Simulation summary

RbNiCl3 (P63/mmc) was studied in optB88-vdW (remark: not the ground state), where its magnetic moment equals 0.4 μB/atom. Within PBEsol, Ga3O6Ti (R3) is found to have a magnetic moment of 0.1 μB/atom. A (100)-oriented slab of CoCuNi (approximately 12 Å in thickness, {0001}-oriented in the parent hexagonal frame, iridium in place of the outermost cobalt) was studied in PBEsol, where its magnetic moment equals 0.4 μB/atom. The (001) surface plane of orthorhombic MnP (11.7 Å thin film) was studied in PBEsol, where its magnetic moment equals 0.8 μB/atom. Within r2SCAN+rVV10, an atomically thin sheet of Br3Ti (R-3) (2-layer) is found to have a magnetic moment of 0.2 μB/atom. Within revPBE, the (010) surface plane of Cl4MnNa2 (Pbam) (18.1 Å thin film) is found to have a magnetic moment of 0.7 μB/atom. Within PBEsol, CrMoN4W2 (Cm) is found to have a magnetic moment of 0.2 μB/atom. Within PBEsol, the (001) surface of Pd2Ni3 (Immm) (6.6 Å film) is found to have a magnetic moment of 0.6 μB/atom. Within PBE, the (010) surface plane of orthorhombic CoTe2 (9.4 Å thin film) (remark: doubtful) is found to have a magnetic moment of 0.0 μB/atom. Suzuki-type Cl8Li6V was studied in r2SCAN, where its magnetic moment equals 0.2 μB/atom. The (110) surface plane of CrF6KRb2 (Fm-3m) (9.5 Å thin film) was studied in PW91, where its magnetic moment equals 0.3 μB/atom. Within LDA, the (0001) surface plane of Mn3Sn (P6_3/mmc) (8.6 Å thin film) is found to have a magnetic moment of 1.7 μB/atom.